Computed values

We ran PET-OMat-S (machine-learned potential) on Hf3ZrFe8 (space group R3m) (remark: without LO-TO splitting) and found that its highest-frequency Γ mode without LO–TO splitting is 337 cm-1. When MnInAl2 (space group I4/mmm) is calculated with DFT (PBEsol) (remark: without LO-TO splitting), the highest-frequency Γ mode without LO–TO splitting is 322 cm-1. When Pd2NiSn (space group P4/mmm) is calculated with PET-OMat-S (machine-learned potential) (remark: without LO-TO splitting), the highest-frequency Γ mode without LO–TO splitting is 208 cm-1. We ran DFT (PBEsol) on Sn4AsP3 (space group Pm-3m) (remark: without LO-TO splitting) and found that its highest-frequency Γ mode without LO–TO splitting is 221 cm-1.